First-principles data

formula	space group	method	result	measured
RbLiCmO3	Cmcm	r²SCAN	site moments (Cm) 5.66 μB	-
Rb3Sc2ThTe6	C2/m	r²SCAN+rVV10	energy of formation -1.44 eV per atom	-
CaMg2SbAs	P3m1	r²SCAN+rVV10	bulk over shear modulus 1.44; longitudinal sound speed 5.07 km/s; transverse sound speed 3.05 km/s; mean sound speed 3.37 km/s; Debye temperature 341 K; minimum lattice thermal conductivity 0.72 W/(m K)	-
PrGaTeO6	P-31c	r²SCAN	hole mass (in the ab plane) 6.6 m_e; hole mass (along c) 4.0 m_e	-
ordered W0.5Mo0.5TeSe	P3m1	r²SCAN + SOC	valence spin splitting 430 meV; conduction spin splitting 18 meV	-
ordered CaMg0.5Zn1.5Ge2	P-4m2	r²SCAN	interband ε2 (3 eV) 23; interband ε2 (5 eV) 6.8	-
cubic ye'elimite (Ca4Al6O12(SO4))	I-43m	r²SCAN shifted to the HSE06 gap	refractive index at long wavelengths 1.55; electronic permittivity 2.41; refractive index at 589 nm 1.56; Abbe number 61; onset of direct absorption at 1 per μm 6.66 eV; calculated onset above band gap 0.83 eV	Ca4Al6O12(SO4) (phase not stated): refractive index = 1.568 (at 589 nm, only one index listed)
Tl3Bi2CrTe6	C2/m	r²SCAN+rVV10	mean Bader basin volume (Tl) 31.8 Å³; mean Bader basin volume (Bi) 26.8 Å³; mean Bader basin volume (Cr) 13.0 Å³; mean Bader basin volume (Te) 38.2 Å³	-